At the r2SCAN level, Sc5AuGa2 [I4/mcm] shows a n(Sc 3d) per atom summed over filled states of 1.8, a barycentre of the filled part of the Sc 3d band referenced to the Fermi energy of -1.43 eV, a n(Au 5d) per atom summed over filled states of 9.5, a barycentre of the filled part of the Au 5d band referenced to the Fermi energy of -5.01 eV, a n(Ga 4s) per atom summed over filled states of 1.2 and a barycentre of the filled part of the Ga 4s band referenced to the Fermi energy of -6.54 eV.

At the r2SCAN level, BaY₃F₁₁ [Pmma] shows a calculated VBM–CBM gap of 6.53 eV.

According to r2SCAN, Cu3HfSe4 [P-43m] has an elastic shear modulus of 17.1 GPa, an elastic modulus of 43.6 GPa, a ν of 0.28, a ρ_calc of 6.18 g/cm^3, a K of 32.8 GPa and an elastic anisotropy (universal index) of 0.52.

According to r2SCAN+rVV10, matlockite-type bismuth oxide iodide has a n(Bi 6s) per atom summed over filled states of 1.8, a VBM-referenced center of mass of the occupied Bi 6s partial DOS of -9.13 eV, a n(Bi 6p) per atom summed over filled states of 1.6, a VBM-referenced center of mass of the occupied Bi 6p partial DOS of -3.89 eV, a n(O 2p) per atom summed over filled states of 5.0 and a VBM-referenced center of mass of the occupied O 2p partial DOS of -3.37 eV.